Computed values

Crystal, Symmetry, System, Functional, Remark, Result, lab value
cubic Ca3AlO, Pm-3m, -, r²SCAN, -, "density of states within about 0.2 eV of the Fermi level 0.657 states/eV per atom; Drude plasma energy (mean over directions) 3.741 eV; resistivity times mean free path, ρλ (mean over directions) 15.54 10⁻¹⁶ Ω m²", -
orthorhombic Mo2PtRh, Cmmm, -, MS-PBEl, -, density of states within about 0.2 eV of the Fermi level 0.653 states/eV per atom; mean Fermi velocity 4.988 10⁵ m/s, -
tetragonal Al4RhNi, I4/mmm, cell parameters taken from Mg4RhNi, optB86b-vdW, -, density of states within about 0.2 eV of the Fermi level 0.475 states/eV per atom, -
BaCuSn, P-6m2, on the lattice of BaAuSn, MVS, -, density of states within about 0.2 eV of the Fermi level 0.657 states/eV per atom; mean Fermi velocity 4.387 10⁵ m/s, -
tetragonal PbSiGe6, I-4, (001) plane strained biaxially by +1%, GFN1-xTB (tight binding), -, "density of states within about 0.2 eV of the Fermi level 0.035 states/eV per atom; energy relative to the unstrained cell 1.431 meV/atom; mean in-plane stress, positive in tension 0.896 GPa", -
Cu2Pt, Fd-3m, -, rMS-RPBEl, -, density of states within about 0.2 eV of the Fermi level 0.339 states/eV per atom, -
tetragonal MgRh2PdB, P4/mmm, -, HSE06, -, density of states within about 0.2 eV of the Fermi level 0.719 states/eV per atom, -
tetragonal SrYAl4, I-4m2, -, PBEsol, -, density of states within about 0.2 eV of the Fermi level 0.648 states/eV per atom, -
orthorhombic Mo2SbP, Pmn21, -, r2SCAN+SOC, -, density of states within about 0.2 eV of the Fermi level 0.505 states/eV per atom, -
W3Al2, P4/mbm, -, optB88-vdW, -, density of states within about 0.2 eV of the Fermi level 0.686 states/eV per atom, -
orthorhombic Zr2NbIr2, Immm, cell parameters taken from Zr2NbCo2, vdW-DF2, -, density of states within about 0.2 eV of the Fermi level 0.823 states/eV per atom, -
V2B3, Cmcm, -, SOGGA11, -, density of states within about 0.2 eV of the Fermi level 0.460 states/eV per atom, -
orthorhombic Cu2GeS2Se, Imm2, "(001) in-plane biaxial strain of +1%, no out-of-plane cell relaxation", r2SCAN+D3(BJ)-ATM, -, "density of states within about 0.2 eV of the Fermi level 0.043 states/eV per atom; energy relative to the unstrained cell 2.035 meV/atom; mean in-plane stress, positive in tension 1.670 GPa", -
orthorhombic Sr2IrSnN2, Pmmm, -, optB88-vdW, -, density of states within about 0.2 eV of the Fermi level 0.262 states/eV per atom, -
HfGeS, P4/nmm, -, PBEsol, -, "density of states within about 0.2 eV of the Fermi level 0.174 states/eV per atom; Drude plasma energy (mean over directions) 3.461 eV; Drude plasma energy (in the basal plane) 4.119 eV; Drude plasma energy (along c) 1.414 eV; resistivity times mean free path, ρλ (mean over directions) 30.09 10⁻¹⁶ Ω m²; resistivity times mean free path, ρλ (in the basal plane) 22.18 10⁻¹⁶ Ω m²", -
hexagonal IrB3, P-6m2, -, HSE06, -, density of states within about 0.2 eV of the Fermi level 0.284 states/eV per atom; mean Fermi velocity 7.343 10⁵ m/s, -
trigonal TiWS2Te2, P3m1, -, r2SCAN+rVV10, -, density of states within about 0.2 eV of the Fermi level 0.277 states/eV per atom, -
cubic ScRhCuZn, F-43m, -, LAK, -, density of states within about 0.2 eV of the Fermi level 0.559 states/eV per atom; mean Fermi velocity 5.297 10⁵ m/s, -
Hf5Pt3, P-4m2, -, LDA, -, density of states within about 0.2 eV of the Fermi level 0.689 states/eV per atom, -
MnGa2O4, P-3m1, -, LDA+U, not the ground state, density of states within about 0.2 eV of the Fermi level 0.211 states/eV per atom; spin polarisation near the Fermi level 85.09 %; largest spin moment on one atom 4.546 μB, "MnGa2O4 (spinel, Fd-3m): ordered moment = 3.6 μB (for Mn, Mn2+ on tetrahedral A sites, neutron diffraction)"
tetragonal Au2AgIn2Sn, P-4m2, (001) plane strained biaxially by -1.5%, WC, -, density of states within about 0.2 eV of the Fermi level 0.329 states/eV per atom, -
monoclinic SiSe2F5, C2/m, "+2.25% shear, axes [100] and [010]", r2SCAN+SOC, -, density of states within about 0.2 eV of the Fermi level 0.111 states/eV per atom, -
monoclinic CrAgTe4, P2/m, -, PBEsol, not the ground state, density of states within about 0.2 eV of the Fermi level 0.422 states/eV per atom; spin polarisation near the Fermi level -17.86 %; shear modulus (Hill average) 17.78 GPa; Young's modulus (Hill average) 45.82 GPa; largest spin moment on one atom 2.733 μB; Poisson's ratio (Hill average) 0.289, -
cubic TiAg3S4, P-43m, -, HSE06, -, density of states within about 0.2 eV of the Fermi level 0.443 states/eV per atom, -